First-principles data

Calculations on ReTh₃C₄(112) (Pmmm, No. 47) with r2SCAN+rVV10 yield a surface energy per unit area of 1.68 J/m^2.
Calculations on CuCr₂O₈H₂(010) (P2₁/c, No. 14) with r2SCAN+U+rVV10 yield a surface energy per unit area of 0.33 J/m^2.
With r2SCAN, we obtain for Bi₂Sr₄O (I4/mmm, No. 139) a calculated density of 5.88 g cm⁻³, an E_hull (compound itself excluded from the hull) of -65 meV/atom and a cohesive energy Ec of 3.79 eV/atom.
Calculations on ordered In₀.₅Ga₀.₅Se (P6₃mc, No. 186) with r2SCAN+rVV10 yield a net magnetization of 0.00 μB/atom.
Calculations on SnSc₂Y₂SiO (C2/m, No. 12) with r2SCAN yield a K0 of 92 GPa.
Calculations on Cu2CdSnTeSe3 (Cm) with HSE06+D3 yield a volume of 24.9 Å^3/atom.
Calculations on Mg₃C₄H₄I₆ (P3̄, No. 147) with r2SCAN yield a volume of 23.4 Å^3/atom.
With HSE06, we obtain for Y₂LiAsO₆ (P2₁/c, No. 14) a calculated electronic band gap of 6.39 eV.